Calculated properties

formula  system  functional  remark  result
gaseous InH2(tBu)  name: (tert-butyl)dihydridoindium  r2SCAN-D4//ωB97X-D3(BJ)  not checked against measurements  vertical ionization energy 8.24 eV; adiabatic IE 7.27 eV; vertical electron affinity (VEA) 0.35 eV; EA (adiabatic) 0.72 eV; vertical detachment energy of the anion 1.33 eV
the gas-phase reaction Mo(iPr-amd)3 + H2 → MoH(iPr-amd)2 + HiPr-amd  iPr-amd: N,N'-diisopropylacetamidinato  ωB97M(2)//PBE0-D3(BJ)  not checked against measurements; the saddle lies below the separated products; oxidative addition wasn't searched  apparent enthalpy barrier of the single step at 298 K, relative to infinitely separated reactants 106.1 kJ mol⁻¹
(-111)-oriented monoclinic HfO2 after surface hydroxylation (2.3 × 10¹⁴ terminal and 2.3 × 10¹⁴ bridging OH groups/cm²)  O atom (bonded to C, and to Hf of the surface; O-C 1.18 Å, O-surface Hf 2.43 Å) of intact adsorbed CoCp(CO)2, coverage 0.76 per nm²  HSE06 ΔSCF on r2SCAN+rVV10 geometries  its lab check passed, but had no case like this; a bond of the surface opens; less sure, as electrons probably drifted into a level that the hole pulls down  BE(O 1s) relative to E_vac of the surface prior to adsorption (single-line experimental calibration) 538.13 eV; XPS chemical shift of O 1s from the substrate component 2.93 eV
a-InGaZnO4 model prepared by cooling at 3 K/ps  In atom (bonded to 6 O; 3.98 Å from the defect) at an O vacancy (charge +2; the missing O was bonded to 1 In, 2 Ga and 1 Zn; nearest metals In at 2.2 Å, Zn at 2.4 Å, Ga at 2.5 Å, Ga at 2.8 Å and In at 3.1 Å)  HSE06 on r2SCAN geometries  such values missed their lab check, which had only other elements; a learned potential made the glass  ¹¹⁵In quadrupolar coupling constant C_Q -93 MHz
bare α-Al2O3(0001)  Mg atom (bonded to 3 C, and to 3 O of the surface) of intact adsorbed MgCp2, coverage 0.73 per nm²  r2SCAN ΔSCF on r2SCAN+rVV10 geometries  its lab check passed, but had no case like this; partly dissociated, with a bond stretched by over 18%; its calibration, in a metal, may not carry over  BE(Mg 2p3/2) relative to E_vac of the surface prior to adsorption (single-line experimental calibration) 55.43 eV
Hf(NEt2)4 adsorbed on Ru(0001), with a full layer of H in fcc hollows  coverage 0.63 per nm², reacted: HfC16H41N4 (with H from the surface, unbound)  r2SCAN+rVV10  not checked against measurements; other products may be lower  energy change on reactive adsorption of the gas-phase molecule (negative if exothermic) -1.67 eV
Si3N4/Al0.25Ga0.75N (polar faces)  Si atom (bonded to 4 N at 1.67 to 1.90 Å; 3.3 Å from the defect's centre; 0.4 Å into the amorphous Si3N4 from the interface at the N face (000-1) of Al0.25Ga0.75N) at an N vacancy (charge +1; 1.4 Å into the amorphous Si3N4 from the interface at the N face (000-1) of Al0.25Ga0.75N) in a stack  HSE06 ΔSCF  atoms' shifts narrowly missed their lab check; one small model of the interface; atoms move off their sites; the frozen core made Si's shifts 12% too large in test molecules  XPS binding-energy shift of Si 2p from the same atom's defect-free value 0.12 eV
O2 adsorbate on a clean MgO(100) substrate  coverage 0.71 per nm², intact  r2SCAN+rVV10  -  Bader net charge on the adsorbed molecule or its fragments -0.04 e; vacuum level shift ΔE_vac due to adsorption -0.05 eV; magnitude of the net Hirshfeld spin moment on the adsorbate 1.96 μB